Simulation summary

Crystal & Space group & System & Theory & Remark & Result \\
\hline
α-cristobalite SiO2(101) with a single-silanol density of 4.9 nm⁻² & - & band of the symmetric Ru-C stretch of CH bonded to two C and Ru (one mode per cell) at the reacting site after the step O-H* + RuCp2 → O-Ru(C5H5)* + CpH, 1.6 nm² cell & rev-vdW-DF2 & not checked against measurements; the product may have lower forms; less sure, as it couples to atoms that were held & infrared intensity per cell for polarization perpendicular to the surface 8.2 km/mol \\
hexagonal aluminum nitride (AlN) & P63mc & wurtzite structure, in shear on (10-10) along [-12-10], other stresses relaxed & RPBE & - & true shear stress at a shear strain of 1.4% 1.70 GPa; true shear stress at a shear strain of 3.5% 4.22 GPa; true shear stress at a shear strain of 7% 8.22 GPa; true shear stress at a shear strain of 10.5% 11.7 GPa; true shear stress at a shear strain of 14% 14.5 GPa; true shear stress at a shear strain of 17.5% 16.6 GPa \\